Computed values

According to PBEsol, InNbC2 [P3m1] (P3m1 order with 12% unlike pairs) has an average DOS within approximately ±0.4 eV of the Fermi level of 0.444 states/eV per atom and an E − E(P63mc ordering) of 45.68 meV atom⁻¹.

At the PBE level, ScAlN2 [Pmmn] (remark: doubtful) shows a low-frequency dielectric constant of 69.6.

At the PBEsol level, PbGeSi2O8 [C2, monoclinic] shows a ΔEf of -1.92 eV per atom.

According to MACE-MPA-0 (machine-learned potential), Ag2SiTeO6 [R3] (+1.2% biaxial strain in the (0001) plane) has a volume of 13.0 Å^3/atom.